Computed values

Within PET-OMat-S+D3(BJ) (machine-learned potential), neutral interstitial nitrogen in Y₃ScIn₂N₆ [Pmmm] (24-atom supercell, referenced to the pure elements) is found to have an E_f of 1.39 eV.
Within r2SCAN meta-GGA, a neutral missing tin atom in SnPb₃Se₄ [Pm-3m] (32-atom supercell, referenced to the pure elements) is found to have an E_f of 1.27 eV.
Neutral interstitial sulfur in Cd₆ZnS₇ [P1] (28-atom supercell, referenced to the pure elements) was studied in PET-MAD-S 1.6 (machine-learned potential), where its E_f equals 1.42 eV.
A neutral missing aluminum atom (site 2 of 2) in ordered AlTa₀.₂₅Nb₀.₇₅O₄ [Immm] (24-atom supercell, referenced to the pure elements) was studied in DFT (PBEsol), where its E_f equals 12.26 eV.
Within SevenNet-0+D3(BJ) (machine-learned potential), a neutral missing oxygen atom in rutile tin dioxide (24-atom simulation cell, Sn-rich chemical potentials) is found to have an E_f of 1.91 eV.
A neutral As vacancy (next to 3 Ga and 1 In) in InGaPAs [P3m1] (32-atom cell, from the pure elements) was studied in PET-OMat-S (machine-learned potential), where its E_f equals 2.76 eV.
A neutral missing oxygen atom (site 3 of 4) in ordered Mg₀.₇₅Zn₀.₂₅O [Pm] (32-atom supercell, referenced to the pure elements) was studied in PBE+D3(BJ) (remark: doubtful: it includes the strain energy of another functional's geometry), where its E_f equals 6.31 eV.
A neutral missing sodium atom (next to 3 Cl and 3 I) in Na₃ClI₂ [P-3m1] (24-atom supercell, referenced to the pure elements) was studied in SevenNet-l3i5 (machine-learned potential), where its E_f equals 2.54 eV.
Within PBEsol+D3(BJ), a neutral Ge interstitial in Ge3N4 [I-43d] (28-atom cell, Ge-rich) (remark: doubtful: it includes the strain energy of another functional's geometry) is found to have an E_f of 5.89 eV.
Within PET-OMat-S+D3(BJ) (machine-learned potential), a neutral missing bromine atom in tetragonal bismuth oxybromide (24-atom supercell, referenced to the pure elements) is found to have an E_f of 2.77 eV.
Within r²SCAN+D4, neutral antisite cadmium on the zinc sublattice in Cd₂ZnS₃ [Imm2] (30-atom supercell, referenced to the pure elements) (remark: doubtful: it includes the strain energy of another functional's geometry) is found to have an E_f of 0.32 eV.
A neutral missing magnesium atom in spinel magnesium orthosilicate (56-atom supercell, referenced to the pure elements) was studied in DFT (PBE), where its E_f equals 7.90 eV.
A neutral missing oxygen atom (4-fold site) in hafnium oxide [Pca2₁] (24-atom simulation cell, O-rich chemical potentials) was studied in SevenNet-0+D3(BJ) (machine-learned potential), where its E_f equals 7.26 eV.
Neutral antisite magnesium on the yttrium sublattice (next to 12 Y) in MgY [P-6m2] (24-atom simulation cell, Mg-rich chemical potentials) was studied in MS2 (remark: doubtful: it includes the strain energy of another functional's geometry), where its E_f equals 0.03 eV.
A neutral fluorine interstitial defect in ThAgPO [P4/nmm] (32-atom supercell, referenced to the pure elements) was studied in r2SCAN meta-GGA, where its E_f equals -1.49 eV.
A neutral carbon interstitial defect in Cu3Au-type Pt₃Cd (32-atom simulation cell, Pt-rich chemical potentials) was studied in PET-OMat-S (machine-learned potential), where its E_f equals 0.58 eV.